Compound  Symmetry  Functional  Volume [Å³ per atom]
Ca$_{3}$IrO$_{6}$  No. 148  r2SCAN  13.8
AuIn$_{3}$Li$_{2}$Pd$_{2}$Ti$_{3}$  No. 107  HSEsol  16.8